DFT results

Compound, Symmetry, Method, Remark, Result
KGd(CO₃)₂, C2/c, r2SCAN, -, V/N 13.3 Å³ per atom
Cu3PSe2S2, Pc, r2SCAN, -, electronic dielectric permittivity εel (r2SCAN meta-GGA) 9.99
Ca₇CuZn₈O₁₆, P1, r²SCANh, the magnetic order is undecided, highest magnetic moment on any atom 0.70 μ_B; saturation magnetisation μ_0M_s 0.03 T; min(E_non-FM) − EFM -0.1 meV per magnetic atom
AcNi₅, P6/mmm, r2SCAN, -, transport spin polarisation Pt (negative for minority spin) 9 %; lowest intraband plasma frequency over all polarization directions 3.71 eV; highest Drude plasma frequency along any direction 4.32 eV; resistivity × mean free path (ρλ) 12.5 10⁻¹⁶ Ω m²; best-axis ρλ product 10.0 10⁻¹⁶ Ω m²; worst-axis ρλ product 14.3 10⁻¹⁶ Ω m²